| crystal | symmetry | system | method | remark | average electron effective mass [m0] |
|---|---|---|---|---|---|
| Bi3SbS6 | Cm | - | GLLB-SC | - | 0.32 |
| HfWN2O2 | C2/m | - | BLYP | - | 0.68 |
| ordered Cs0.25K0.75AgO | Imm2 | - | mBJ | - | 0.68 |
| 3R-MoSe2 | - | two-dimensional structure, layer count 2 | rVV10 | doubtful | 0.58 |
| Ta2NbVO10 | Pm | - | GGA-PBEsol | doubtful | 1.67 |
| Pb3GeSSeTe2 | Pmm2 | - | rev-vdW-DF2 | - | 0.14 |
| Sc3In2AlN6 | C2/m | - | GGA-PBE | - | 0.57 |
| Sc5InN6 | C2/m | - | GGA-PBEsol | - | 0.31 |
| ordered HfGe0.5Si1.5N4 | Pm | - | GLLB-SC | - | 0.52 |
| ordered InSe0.5S0.5 | R3m | - | DFT-LDA | doubtful: the gap is so narrow that the bands may be inverted | 0.07 |
| ordered Y2Hf0.5Zr1.5O7 | R-3m | - | PW91 | - | 0.72 |
| Cd3Br4Cl2 | P-1 | two-dimensional structure, layer count 2 | r2SCAN+D4 | - | 0.36 |
| ordered Sn0.5Si0.5O2 | C2 | - | GGA-PBE | - | 0.63 |
| Ga2Al5PAs6 | Cm | - | GGA-PBEsol | doubtful | 0.09 |
| orthorhombic GeS | Pnma | - | rev-vdW-DF2 | - | 0.26 |
| Sr4ZrSn3O12 | P4/m | - | GGA-PBE | - | 0.40 |